First-principles data

| Crystal | Theory | Conduction band step from the first layer to the second layer [eV] | Valence band step from the second layer to the first layer [eV] | Calculated E$_{g}$(first layer) [eV] | Calculated E$_{g}$(second layer) [eV] |
|---|---|---|---|---|---|
| Al$_{0.625}$Ga$_{0.375}$As$_{0.625}$Sb$_{0.375}$/In$_{0.5}$Al$_{0.5}$As heterojunction on InP(001) | HSE06 with spin–orbit coupling | -0.444 | 0.334 | 1.539 | 1.429 |
| CdTe/CdS$_{0.25}$Te$_{0.75}$ heterojunction on CdTe(001) | HSE06 with spin–orbit coupling | -0.265 | 0.059 | 1.266 | 1.060 |